Calculated properties

Compound & Space group & Functional & K$_{0}$ [GPa] \\
\hline
Be$_{6}$Te$_{5}$S & Cm & PET-MAD-S 1.6 (machine-learned potential) & 61 \\
Ta$_{2}$NbCo$_{3}$Ge$_{2}$Si & Amm2 & SevenNet-l3i5 (machine-learned potential) & 205 \\
L10 PdPt & - & WC & 253 \\
KRb3NiHgO4 & Amm2, #38 & DFT-PBE & 24 \\